Calculated properties

| Compound | Space group | Method | Δn at 589 nm (for hν < direct Eg) | Index of refraction at λ = 589 nm (if hν is below the direct bandgap) |
|---|---|---|---|---|
| SnBrF | P4/nmm | r2SCAN with independent particles and HSE06's gap, at 589 nm | 0.351 | 2.42 |